{"compound": "low-density amorphous InGaZnO4 (5.24 g/cm³)", "system": "Ga atom (bonded to 4 O; 2.91 Å from the defect) at an O vacancy holding one H (charge -1; as H on metal; the missing O was bonded to 2 Ga and 1 Zn; nearest metals Zn at 1.5 Å, Ga at 1.7 Å, Ga at 2.1 Å, In at 3.3 Å and In at 3.8 Å)", "method": "DFT (r2SCAN)", "remark": "such values missed their lab check; a learned potential made the glass; metals trap two of the electrons, and in HSE06 such forms are almost never as stable as charge +1", "quadrupole coupling C_Q of ⁷¹Ga [MHz]": -17.1, "field-gradient asymmetry η": 0.64}